DFT results

The (010) face of AlNbO$_4$ (aluminium niobate) in Pbcn (t$_{film}$ = 11.3 Å) was studied in PBEsol, where its electron affinity χ equals 4.09 eV.
Within LDA, the (100) surface of KNa2AsO4 in I-42m (14.3 Å film) is found to have a theoretical VBM–CBM gap of 3.10 eV.
A neutral Sb vacancy in CoSbS in P213 (24-atom cell) was studied in RPBE, where its total magnetic moment per cell equals 0.929 Bohr magnetons and its highest spin magnetic moment among all atomic sites equals 0.232 Bohr magnetons.
An atomically thin sheet of ordered BiSbSe$_{0.5}$Te$_{2.5}$ in Pm (2-layer) was studied in PBE+D3(BJ) (remark: doubtful), where its electron affinity χ equals 4.52 eV.
ordered Cs$_{0.25}$Rb$_{0.75}$Cl in Im$\bar{3}$m was studied in PBEsol, where its electron band mass equals 0.36 m₀.
ordered Ta$_{0.25}$Nb$_{0.75}$N in Imm2 was studied in PBEsol, where its density of states within about 0.4 eV of the Fermi energy equals 0.200 states/eV per atom.
Within PBEsol, the (100) face of orthorhombic platinum monogermanide (t$_{film}$ = 8.6 Å) (remark: doubtful) is found to have a density of states within about 0.2 eV of the Fermi energy of 0.409 states/eV per atom.
The (001) surface of δ′-Ti2N in I41/amd (6.6 Å film) was studied in PBE, where its surface energy equals 1.92 J/m2.